Computed values

With DFT-PBEsol, we obtain for SrCd2As2 (space group P-3m1) a compression modulus of 54 GPa.
With PET-OMat-S (machine-learned potential), we obtain for B2NAs (space group P-4m2) (ε = +3% along [110], all other strain components zero) a strain energy of 10.31 meV per atom and an axial stress under uniaxial loading (tensile positive) of 11.19 GPa.